Q: What does DD-RSH-CAM with spin-orbit coupling give for pyrochlore Lu2Sn2O7?
A: The computed smallest vertical gap relative to the band gap Eg, both from DD-RSH-CAM is 0.00 eV.

Q: What does G0W0 from PBEsol give for NbAu (space group P4/nmm) (start: PBEsol)?
A: The excited-electron lifetime at 2 eV from one-shot GW on top of PBEsol is 4.1 fs, the electron inelastic mean free path at 2 eV (G0W0 on top of PBEsol) is 1.2 nm, the quasihole lifetime at 2 eV from one-shot GW on top of PBEsol is 3.4 fs, the hole inelastic mean free path at 2 eV (G0W0 on top of PBEsol) is 1.1 nm and the electron inelastic mean free path at 5 eV (G0W0 on top of PBEsol) is 0.9 nm.